Relaxed structures from a DFT study of the reaction HCOOH* → COOH* + H* on Ru(0001) precovered with 1.3 cod per nm²

They can include metastable forms and reference structures, such as a clean host or a free molecule. Learned potentials proposed many of the starting structures, and made any amorphous part.

A slab (C16H24Ru100), relaxed in rev-vdW-DF2 with the first 50 atoms held:
140
Lattice="13.5531 0 0 -6.7765 11.7373 0 0 0 25" pbc="T T F"
Ru 0 1.565 6
Ru 2.711 1.565 6
Ru 5.421 1.565 6
Ru 8.132 1.565 6
Ru 10.842 1.565 6
Ru -1.355 3.912 6
Ru 1.355 3.912 6
Ru 4.066 3.912 6
Ru 6.777 3.912 6
Ru 9.487 3.912 6
Ru -2.711 6.26 6
Ru 0 6.26 6
Ru 2.711 6.26 6
Ru 5.421 6.26 6
Ru 8.132 6.26 6
Ru -4.066 8.607 6
Ru -1.355 8.607 6
Ru 1.355 8.607 6
Ru 4.066 8.607 6
Ru 6.776 8.607 6
Ru -5.421 10.955 6
Ru -2.711 10.955 6
Ru 0 10.955 6
Ru 2.711 10.955 6
Ru 5.421 10.955 6
Ru 1.355 0.782 8.138
Ru 4.066 0.782 8.138
Ru 6.777 0.782 8.138
Ru 9.487 0.782 8.138
Ru 12.198 0.782 8.138
Ru 0 3.13 8.138
Ru 2.711 3.13 8.138
Ru 5.421 3.13 8.138
Ru 8.132 3.13 8.138
Ru 10.843 3.13 8.138
Ru -1.355 5.477 8.138
Ru 1.355 5.477 8.138
Ru 4.066 5.477 8.138
Ru 6.777 5.477 8.138
Ru 9.487 5.477 8.138
Ru -2.711 7.825 8.138
Ru 0 7.825 8.138
Ru 2.711 7.825 8.138
Ru 5.421 7.825 8.138
Ru 8.132 7.825 8.138
Ru -4.066 10.172 8.138
Ru -1.355 10.172 8.138
Ru 1.355 10.172 8.138
Ru 4.066 10.172 8.138
Ru 6.777 10.172 8.138
Ru 0.001 1.554 10.28
Ru 2.718 1.571 10.276
Ru 5.423 1.563 10.276
Ru 8.122 1.559 10.268
Ru 10.833 1.574 10.264
Ru -1.346 3.937 10.268
Ru 1.354 3.909 10.264
Ru 4.058 3.914 10.275
Ru 6.774 3.915 10.264
Ru 9.498 3.915 10.272
Ru -2.692 6.249 10.259
Ru -0.014 6.249 10.261
Ru 2.723 6.265 10.255
Ru 5.424 6.253 10.282
Ru 8.127 6.255 10.261
Ru -4.063 8.616 10.272
Ru -1.344 8.598 10.271
Ru 1.355 8.602 10.268
Ru 4.071 8.617 10.28
Ru 6.778 8.627 10.268
Ru -5.436 10.948 10.284
Ru 5.438 10.948 10.261
Ru -2.713 10.959 10.267
Ru -0.001 10.958 10.266
Ru 2.712 10.96 10.267
Ru 4.086 0.786 12.338
Ru 6.779 0.773 12.334
Ru 9.46 0.804 12.325
Ru 2.741 3.111 12.324
Ru 5.42 3.141 12.339
Ru 8.119 3.112 12.322
Ru 10.801 3.071 12.317
Ru 6.782 5.429 12.325
Ru 9.463 5.44 12.347
Ru 4.064 5.484 12.329
Ru 2.717 7.84 12.318
Ru 8.146 7.839 12.339
Ru 0.026 7.887 12.325
Ru -3.986 10.167 12.328
Ru -1.354 10.184 12.326
Ru 1.364 10.158 12.329
Ru 3.999 10.166 12.325
Ru 1.386 0.787 12.369
Ru 12.16 0.779 12.352
Ru 0.005 3.125 12.353
Ru 1.399 5.483 12.356
Ru -2.66 7.845 12.352
Ru 5.38 7.834 12.377
Ru -1.352 5.462 12.818
Ru 6.793 10.167 12.821
H 12.319 0.919 14.189
H 0.25 3.333 14.236
H 1.432 5.274 14.193
H 9.431 5.669 14.187
H -2.94 7.644 14.218
H 5.686 7.66 14.231
H 7.955 7.661 14.166
H 1.062 0.868 14.261
C -2.967 5.489 14.325
C 0.276 5.48 14.317
C 7.545 8.759 14.324
C 5.951 11.558 14.322
C -0.462 4.233 14.404
C -2.237 6.74 14.392
C 6.096 8.744 14.385
C -6.155 11.55 14.422
H 0.735 7.468 14.918
H 3.993 10.978 14.918
H 10.127 3.515 14.96
H -4.073 9.343 14.983
C 10.717 4.368 15.344
C 0.146 6.62 15.315
C 5.022 10.875 15.313
C -5.109 9.417 15.359
C 5.331 9.387 15.537
C -1.388 3.921 15.577
C -1.301 7.074 15.55
C -5.434 10.897 15.597
H -1.312 8.164 15.709
H 4.385 8.842 15.677
H -1.372 2.836 15.769
H -4.498 11.445 15.788
H 10.238 4.669 16.297
H 0.629 6.334 16.27
H 8.413 8.845 16.309
H 5.033 11.425 16.276
H -0.971 4.399 16.481
H -1.71 6.619 16.47
H 5.917 9.245 16.462
H -6.06 11.02 16.498
